Computed values

HSE06 run on PbSe (space group P4/nmm) finished: calculated band gap = 0.62 eV; vs lab value: PbSe (cubic, Fm-3m): band gap 0.28 eV